AlZnPdRh (P4mm, No. 99), -1.5% strain applied along the [110] axis / HSE / V/N: 13.6 A^3/atom
Li2NaSe9 (Imm2, No. 44) / HSEsol / V/N: 22.7 A^3/atom